Simulation summary

CaRhSn2 (Cmcm), r2SCAN structure, axes a < c < b
functional: LAK + Boltzmann transport with a constant mean free path
remark: the same calculation in r2SCAN missed its lab check; a component's sign depends on the scattering that is assumed
ordinary low-field Hall coefficient R$_{H}$ for B ∥ a at 295 K (negative for electrons): -0.333 ×10⁻¹⁰ m³/C
normal Hall coefficient at 295 K (low field along b, negative for n-type conduction): 6.98 ×10⁻¹⁰ m³/C
ordinary Hall coefficient R$_{0}$ in the low-field limit (T = 295 K, H ∥ c, negative for electrons): 2.79 ×10⁻¹⁰ m³/C
ordinary ⟨R$_{H}$⟩ (295 K, B → 0, orientation average): 3.15 ×10⁻¹⁰ m³/C

a free-standing (010) film of 4 cation layers cut from polar orthorhombic (Pca21) HfO2, polar axis c, with 2 H2O taken up on each face per 26 Å² cell
functional: one-shot HSE06 on r2SCAN+rVV10 orbitals and geometries
remark: not checked against measurements; sensitive to the arrangement of H; the k-mesh can miss a band edge
average bulk-based EA of the two surfaces: 1.74 eV

CH$_{3}$CO* decomposition to CH$_{3}$* + CO* on an Ni-terminated δ-Ni$_{2}$Si(100) slab with axes labelled so that b < a < c
functional: harmonic transition-state theory on RPBE//rev-vdW-DF2
log10 of the forward rate constant in s⁻¹ at 200 °C: 5.1
log10 of the forward rate constant in s⁻¹ at 300 °C: 6.6
log10 of the forward rate constant in s⁻¹ at 400 °C: 7.7
log10 of the reverse rate coefficient in s⁻¹ per surface site at 300 °C, for unit coverages of the reacting species: 1.2

gaseous Zr(NEt2)⁻, triplet, anion of: (diethylamido)zirconium
functional: r2SCAN-D4//ωB97X-D3(BJ)
remark: the singlet is spin-contaminated, so the true gap is probably about twice this
S–T gap E$_{singlet}$ − E$_{triplet}$ (without ZPVE): 0.21 eV

Cu$_{4}$Na$_{3}$S$_{4}$ (Pbam), r2SCAN structure, axes c < a < b
functional: LAK + Boltzmann transport with a constant mean free path
remark: not checked against measurements
orbital MR (B ⊥ I, Bλ = 100 T nm, three-axis average): 1.3 %
orbital MR (B ⊥ I, Bλ = 1000 T nm, three-axis average): 47 %
orbital Δρ$_{∥}$/ρ$_{0}$ averaged over three axes at Bℓ = 100 T·nm: 0.82 %
orbital Δρ$_{∥}$/ρ$_{0}$ averaged over three axes at Bℓ = 1000 T·nm: 20 %

elementary step MoO$_{2}$(HCl)NCl* → MoO$_{2}$NCl* + HCl* on the Mo/N termination of β-Mo$_{2}$N(001)
functional: RPBE//rev-vdW-DF2
remark: only an estimate, as no saddle converged
intrinsic activation energy of the surface step, from the adsorbed reactant: 0.09 eV

gas-phase reaction Al(CH3CH(CH3)O)(CH3)2 + Si(OCH3)(OSiH3)3 → Al(CH3CH(CH3)O)(CH3O)(CH3) + Si(CH3)(OSiH3)3, second reactant: a molecular model of a methoxy group; surface modeled: silica
functional: PBE0-D3(BJ)//ωB97X-D3(BJ)
remark: not checked against measurements
enthalpy of reaction at 298 K: -28.3 kJ mol⁻¹

gas-phase reaction of CpNi(η³-C3H5) with AlH$_{3}$ to give CpNiH and AlH$_{2}$(CH$_{2}$CHCH$_{2}$)
functional: PW6B95-D3(BJ)//ωB97X-D3(BJ)
remark: not checked against measurements; spin-contaminated
enthalpy of the singlet transition state for step 1 of 2 relative to the separated reactants at 298 K: -12.2 kJ mol⁻¹